First-principles data

Ni3PtFe8 (P-3m1), +1.5% uniaxial strain along [0001]
functional: SCAN
magnetic moment: 2.08 μB per atom

orthorhombic tridymite (silica) (C222_1)
functional: DFT (LDA)
theoretical band gap Eg: 5.52 eV
lab value: SiO2 (amorphous, fused silica): band gap = 9.0 eV (298 K)

NiRuNb2Si2 (R-3m)
functional: DFT-PBE
remark: doubtful
density of states within about 0.2 eV of the Fermi energy: 0.291 states/eV per atom

ordered Ga0.75Al0.25N (Pm)
functional: DFT (LDA)
electron effective mass: 0.21 mₑ